First-principles data

DFT-HSE06 gives Mn on Hf's site in monoclinic HfO2 (P21/c) (charge +2, spin 5/2, about C1 symmetry, nucleus: Mn with 6 O at 1.83 to 2.05 Å, part of the defect and with the most spin) a net spin within the atom's Voronoi cell of 2.956 electrons, a s-projected spin magnetization within the atom's PAW sphere of 0.015 electrons, a l = 1 component of the spin population in the atom's PAW sphere of 0.022 electrons and a d-orbital spin population in the atom's PAW sphere of 2.914 electrons.